DFT results

crystal, symmetry, functional, N(E) within ~0.2 eV of E_F [states/eV per atom]
SnGeO2Te2, Cmmm, MS2, 0.288